crystal	space group	case	functional	remark	result
rutile TiO₂/GeO₂ (101) superlattice	-	2 and 2 cation planes in turn, stress-free	LDA	not checked against measurements	relative energy vs. 0.5 rutile TiO₂ + 0.5 rutile GeO₂ 60.1 meV per formula unit
RuHF₄ + BH₃ → RuH₂F₃ + BH₂F (gas-phase ligand exchange)	-	-	CCSD(T)//ωB97X-D3(BJ)	not checked against measurements; a species has a lower, rearranged form; a species is a high-lying doublet, not what would really form	enthalpy change from reactants to products at 298 K -58.3 kJ mol⁻¹
zinc-blende SiGe	-	phosphorus on the silicon site complexed with the silicon vacancy, an ordered alloy, in its lowest form at each charge	HSE	the spin is unsure; not checked against measurements	minimum principal component of the elastic dipole tensor for q = 0 (positive = expansive) -19.1 eV; second-largest principal component of the elastic dipole tensor for charge state 0 (positive if the defect expands the lattice) -7.4 eV; elastic dipole tensor, max. principal value (q = 0, > 0 for expansion) -1.3 eV
N on C's site with added H near the interface of nitrided SiO2 on the polar faces of 4H-SiC	-	6.4 Å into the 4H-SiC from interface 1, the Si face, (0001), of 4H-SiC against nitrided SiO2	HISS	one site in one model; not checked against measurements	passivation reaction energy referenced to H₂ molecules, with the Fermi level at midgap of 4H-SiC (negative = exothermic) 1.93 eV
amorphous In-Ga mixed oxide with a molar In-to-Ga ratio of 1:5	-	O atom (bonded to 3 Ga; 2.82 Å from the defect) at an O vacancy (charge 0; the missing O was bonded to 3 Ga; nearest metals Ga at 1.4 Å, Ga at 1.7 Å, Ga at 2.8 Å, Ga at 3.1 Å and Ga at 3.3 Å)	HSE06 on r²SCAN geometries	such values missed their lab check; a learned potential made the glass; includes a lasting rearrangement of the glass	¹⁷O quadrupole coupling C_Q (eQV_zz/h) 4.97 MHz
reaction Ni(tmeda)Cl* → NiCl* + tmeda* on Al-terminated Ni2Al3(10-11)	-	tmeda: tetramethylethylenediamine	harmonic transition-state theory on r²SCAN+rVV10//rev-vdW-DF2	the same calculation in rev-vdW-DF2 missed its lab check on barriers; the saddle is mainly another motion than the bond's breaking	log10(kf/s⁻¹) at 200 °C 5.8; log10(kf/s⁻¹) at 300 °C 7.1; log10(kf/s⁻¹) at 400 °C 8.0; lg(k_rev/s⁻¹) at 300 °C, site-normalised, unit coverages 9.7
GaN(0001) slab with F at three per four uppermost Ga atoms, after 3.8 N per nm² were each swapped for 3 F	-	1.05 nm² cell	r²SCAN+rVV10	a rebuilt layer, which a real surface needn't reach; the polar slab has an unscreened field	mean net Bader charge before modification, lifted surface Ga atoms bonded to 3 added F atoms 1.78 e; average Bader charge after modification on lifted surface Ga bonded to 3 added F 2.18 e
the aqueous cleavage of the Si-N bond of Si(NH2)3-NHBH2 (a cluster model of SiBN) by HF2⁻	-	3 further explicit waters, etchant at 1 mol/L, associative path	LC-ωPBE-D3(BJ)/SMD//B3LYP-D4	this method missed its lab check; the change with temperature is unreliable; probably overstates the barrier, as another protonated group would leave first; ωB97M-V's Si-N barriers are far below those from measured etch rates	base-10 logarithm of the per-bond Eyring rate in s⁻¹ at 80 °C and an etchant concentration of 1 mol L⁻¹ 1.5
SnS2	P-3m1	cleavage on the (0001) plane, 1T polytype, cut between atomic planes 3.03 Å apart, with S outermost on both sides	r²SCAN+rVV10	on a k-mesh that may miss the band edges	calculated band-gap energy at an unrelaxed cleavage opening of 1.05 Å 1.86 eV; calculated band-gap energy at an unrelaxed cleavage opening of 1.4 Å 1.88 eV; calculated band-gap energy at an unrelaxed cleavage opening of 1.9 Å 1.89 eV; calculated band-gap energy at an unrelaxed cleavage opening of 2.6 Å 1.90 eV; calculated band-gap energy at an unrelaxed cleavage opening of 3.6 Å 1.90 eV
Si_Al point defect close to the interface of amorphous Al₂O₃ on amorphous SiO₂	-	0.1 Å into the amorphous Al2O3 from interface 2, at a site bonded to 4 O	TASK	one site in one model; shallow levels aren't counted; includes a wider rearrangement of the stack	energetically favored charge state with the Fermi level at the top of the valence band of amorphous Al₂O₃ 1 e; stable defect charge for the Fermi level at the bottom of the conduction band of amorphous Al₂O₃ -1 e
the reaction MoH2(Cp)* → MoH(Cp)* + H* on Mo(321)	-	-	harmonic transition-state theory on rev-vdW-DF2	this method missed its lab check on barriers	log10(kf/s⁻¹) at 200 °C 10.7; log10(kf/s⁻¹) at 300 °C 11.1; log10(kf/s⁻¹) at 400 °C 11.5; lg(k_rev/s⁻¹) at 300 °C, site-normalised, unit coverages 9.6
amorphous Ga-Zn mixed oxide with a molar Ga-to-Zn ratio of 2:1	-	O atom (bonded to 1 Ga and 2 Zn; 2.54 Å from the defect) at an O vacancy holding one H (charge -1; as H on metal; the missing O was bonded to 3 Ga; nearest metals Ga at 1.6 Å, Ga at 1.7 Å, Ga at 2.2 Å, Zn at 3.3 Å and Ga at 3.5 Å)	HSE06 on r²SCAN geometries	such values missed their lab check; a learned potential made the glass; metals trap two of the electrons	¹⁷O quadrupole coupling C_Q (eQV_zz/h) 5.63 MHz
single H atom inserted into amorphous W₂C	-	in one cell, at the highest saddle of the easiest endless path, with nearby atoms W 1.75, W 1.84, W 2.12 Å away, without zero-point energy	r²SCAN	not checked against measurements; for H in metallic glasses such barriers are mostly above the measured ones; a learned potential made the glass	permeability activation energy EΦ per atom referenced to H₂(g) 0.83 eV; diffusion barrier 0.81 eV
amorphous In-Zn oxide (In:Zn = 2:1)	-	In atom (bonded to 4 O and 1 H; to 5 O without the defect; 1.85 Å from the defect) at interstitial H (charge -1; as H on metal; nearest metals Zn at 1.8 Å, In at 1.9 Å, Zn at 2.3 Å, Zn at 2.9 Å and In at 3.5 Å)	r²SCAN	not checked against measurements; a learned potential made the glass; usually not the lowest form at this charge; without the cell's charged background, about 0.2 eV higher per unit of positive charge; with the core hole its sign may differ	initial-state In 1s core-level shift (CLS) from the mean In binding energy in the defect-free film 0.52 eV; initial-state In 1s core-level binding energy shift relative to the same atom in the defect-free structure 0.38 eV
Ge on Si's site near the interface of SiO2 on Si3N4	-	0.9 Å into the amorphous SiO2 from interface 2, at a site bonded to 1 N + 3 O	HSE	one site in one model; a metastable level; this method missed its lab check	energy of the vertical -1 → 0 charge transition level measured from the valence band edge of amorphous Si₃N₄ 1.14 eV; reorganisation energy released in charge state 0 after vertical charge transition from -1 2.19 eV; mass-weighted displacement ΔQ between charge states 0 and -1 5.3 amu^½ Å
non-crystalline In–Ga–Zn oxide with [In]:[Ga]:[Zn] = 10:1:1	-	13 non-hydroxyl O atoms (those within 4 Å of the defect) at interstitial H (charge +1; as a hydroxyl; nearest metals Zn at 2.5 Å, In at 2.8 Å, In at 2.9 Å, In at 2.9 Å and In at 3.0 Å)	r²SCAN	not checked against measurements; a learned potential made the glass; without the cell's charged background, about 0.2 eV higher per unit of positive charge	average initial-state O 1s core-level binding energy shift relative to the same atoms in the defect-free structure 0.11 eV
amorphous In-Ga-Zn oxide (In:Ga:Zn = 4:1:1)	-	In atom (with a share of the trapped electrons; neighbours O at 2.13, 2.21, 2.28 and 2.31 Å; nearest metal Ga at 2.60 Å; 1.92 Å from the defect) at an O vacancy with one H 3.2 Å away (charge -1; as H on metal; the missing O was bonded to 2 In, 1 Ga and 1 Zn; the metals nearest to the vacant site are Ga at 1.5 Å, In at 1.9 Å, In at 2.1 Å, Ga at 3.7 Å and In at 3.8 Å)	r²SCAN	a learned potential made the glass; it may ionize in a larger cell; metals trap two of the electrons, and in HSE06 such forms are almost never as stable as charge +1; includes a lasting rearrangement of the glass	Δns in the atomic sphere relative to the same atom without the defect 0.13
cubic aluminium phosphide	-	rhodium on the aluminum site	DD-RSH-CAM	-	closest rhodium–phosphorus distance, charge state +2 2.27 Å; Rh displacement from the ideal lattice site, charge state +2 0.07 Å; closest rhodium–phosphorus distance, charge state +1 2.29 Å; Rh displacement from the ideal lattice site, charge state +1 0.04 Å; closest rhodium–phosphorus distance, charge state 0 2.29 Å; Rh displacement from the ideal lattice site, charge state 0 0.25 Å
hydroxylated (0001) slab of hexagonal La₂O₃ (OH coverage: 10.0 nm⁻²)	-	F atom (in F5W; bonded to W; F-W 1.87 Å) of the adsorbed product of the step O-H* + WF6 → O-WF5* + HF, coverage 0.83 per nm²	r²SCAN on r²SCAN+rVV10 geometries	one of several forms of this termination; the surface is metastable, as it has a lower form; the product may have lower forms; a little less sure, as it converged slowly	F Bader charge (core-hole state, incl. hole charge) 0.05 e; increase in the adsorbate's Bader electron population with the core hole (an overestimate of the charge transfer) 0.35
gas-phase reaction Rh(Me-amd)(CO)2 + H2 → RhH(CO)2 + HMe-amd	-	Me-amd: N,N'-dimethylacetamidinato	transition-state theory on r²SCAN-D4//PBE0-D3(BJ)	not checked against measurements; the saddle lies below the separated products; a lower saddle may have been missed; oxidative addition wasn't searched	log10 of the pseudo-first-order rate coefficient (s⁻¹) at 300 °C under 100 Pa of the co-reactant -2.5; log10 of the pseudo-first-order rate coefficient (s⁻¹) at 400 °C under 100 Pa of the co-reactant -1.5
cubic boron monoarsenide	-	silver on the boron site, in the growth that favours it most, with chemical potentials relative to the elements of 0 eV for Ag and -0.24 eV for B	r²SCAN with HSE06 band edges	not checked against measurements	formation energy (charge 0, Fermi level at VBM) 3.96 eV; formation energy (charge -1, Fermi level at VBM) 4.91 eV; formation energy (charge -2, Fermi level at VBM) 6.46 eV; ΔHf (EF = E_VBM + Eg/2) 3.96 eV
S substituting for one Ti atom 2.2 Å below the (100) surface of TiN	-	S relaxes off the site	rev-vdW-DF2	run without spin, though it may be magnetic; metastable, as the impurity lies over 1 eV lower away from the site	perpendicular height of sulfur measured from the outermost atoms of the clean surface -2.53 Å; displacement Δr of S from its nominal lattice site 0.93 Å; shortest d(S–N) 1.72 Å; shortest d(S–Ti) 2.28 Å; net charge on sulfur (Bader partitioning) 0.08 e; Δr_max (host atoms) 0.62 Å
bare Cu(110)	-	ordered monolayer of the carboxylic acid C9H18O2 (R-COOH → RCOO* + ½ H2, R = octyl)	r²SCAN+rVV10 on rev-vdW-DF2 geometries	not checked against measurements; a thicker slab binds a little more weakly; a small difference, which magnifies errors	reaction energy per additional molecule as coverage goes from 3.72 to 4.46 nm⁻² (negative if favourable) -2.0 eV; reaction energy per additional molecule as coverage goes from 4.46 to 5.58 nm⁻² (negative if favourable) -2.0 eV
migration of the cyclic ligand from Ru(cyclo[CH₂CHCHCHCHCH])* onto the Al/Ru-terminated RuAl(110) surface, leaving a bare Ru adatom	-	-	optB88-vdW//rev-vdW-DF2	the same calculation in rev-vdW-DF2 missed its lab check; an adsorbate's ring lies on the surface, and has nearly left its metal; DFT didn't follow the whole path; further bonds break past the saddle	forward barrier Ea,fwd, referenced to the adsorbed reactant 1.30 eV